Simulation summary

Formula & Space group & Case & Theory & Result & lab value \\
\hline
copper vanadium oxide (CuV₃O₈) & P1̄ & - & HSE06 & calculated least direct gap 2.58 eV & - \\
Cu₂SiSe₃ & P3₁ & - & HSE06 & calculated least direct gap 1.18 eV; calculated band gap with spin-orbit coupling 1.16 eV; density 5.16 g/cm³; energy above competing phases -15 meV/atom & Cu2SiSe3 (β, monoclinic, Cc): density 5.15 g/cm³ \\
K₂ZnSbS₄H & P1̄ & - & HSE06 & calculated least direct gap 3.79 eV & - \\
Bi₂B₃Br₃ & P1 & nonmagnetic calculation & r²SCAN+rVV10 & calculated least direct gap 1.73 eV & - \\
barium pentatitanate & P2₁/c & - & HSE06 & calculated least direct gap 4.29 eV; calculated band gap with spin-orbit coupling 4.29 eV & - \\
AgCaSF & R3̄m & - & HSE06 & calculated least direct gap 2.54 eV; calculated band gap with spin-orbit coupling 2.51 eV & - \\
orthorhombic SiS2 & Ibam & - & HSE06 & calculated least direct gap 4.36 eV & - \\
lanthanum aluminum nitride (LaAlN₂) & P3₁21 & - & HSE06 & calculated least direct gap 3.92 eV; calculated band gap with spin-orbit coupling 3.60 eV & - \\